Computed values

| Crystal | Space group | Functional | Shear modulus [GPa] | Young's modulus E [GPa] | Poisson's ratio σ | Crystal density [g/cm³] | K [GPa] | Universal elastic anisotropy index | expt. |
|---|---|---|---|---|---|---|---|---|---|
| tetragonal Pr3Si2 | P4/mbm, #127 | r2SCAN meta-GGA | 38.3 | 96.2 | 0.25 | 5.84 | 64.6 | 0.19 | density = 6.044 g/cm³ (X-ray) |